monoclinic sodium scandium indium sulfide (Na₃ScIn₂S₆) [C2/m, #12] by DFT (LDA) (remark: doubtful: it includes the strain energy of another functional's geometry) => energy of mixing from NaInS2 and NaScS2 in the R-3m structure 24.52 meV/atom